DFT results

formula, space group, functional, remark, mean distance from the Ge site to its 4 nearest neighbours [Å]
MgGeO3, C2/m, r²SCAN, -, 1.775
Cd₂Ge₂BiAs₃, C2, r²SCAN, -, 2.528
Mg3Ge2ZnO6, Pm, rVV10, -, 2.166
Y₂GeSi₂, Immm, r²SCAN, doubtful: two programs disagree under PBEsol, 2.754